Calculated properties

ordered ZnTe0.25S0.75 (#215) by r2SCAN+rVV10 -> net magnetic moment 0.00 μB per atom